Compound; System; Functional; Remark; Result
α-cristobalite SiO2(101) terminated by 4.9 non-geminal single silanol groups per nm²; "reaction O-BEt2* + O3 → O-BEt(OOOEt)* (oxidant's insertion; following O-H* + BEt3 → O-BEt2* + C2H6; the grafted B is bonded to one O of the surface), 1.63 nm² cell"; RPBE//r2SCAN+rVV10; not checked against measurements; reaction energy relative to the separated reactants -2.76 eV
SiF(CH3)3(ads) → SiF(CH3)2(ads) + CH3(ads) on Pt(111); -; rev-vdW-DF2; not checked against measurements; ΔEr (each adsorbed species calculated separately) -1.01 eV